{"formula": "cubic Y2O3", "sg": "Ia-3", "case": "N on O's site next to Si on Y's site, charge +2, C1 symmetry, local vibrational mode: the 4th highest of 5", "xc": "r²SCAN", "remark": "its lab check passed, but had no case like this", "isotopic shift Δν in the harmonic approximation (³⁰Si relative to ²⁸Si at the Si atom of the defect) [cm-1]": -3.4, "isotopic shift in harmonic frequency on replacing the defect's ¹⁴N with ¹⁵N [cm-1]": -2.6, "change in harmonic vibrational frequency on ¹⁸O labelling of one ¹⁶O lying 1.68 Å from the Si of the defect [cm-1]": -22.4}
{"formula": "ZB indium phosphide", "case": "nitrogen–beryllium defect pair (N(P)–Be(In)), charge +2, Cs symmetry, local vibrational mode: the 5th highest of 9 found about its light atoms", "xc": "r²SCAN", "isotopic shift in harmonic frequency on replacing the defect's ¹⁴N with ¹⁵N [cm-1]": -1.9}